Computed values

| compound | symmetry | functional | calculated energy gap [eV] |
|---|---|---|---|
| ordered Nb2Se0.5S0.5 | P4mm, #99 | DFT-r2SCAN | 0.00 |
| Na2ZnGeO4 | I-4 | DFT-HSE06 | 4.46 |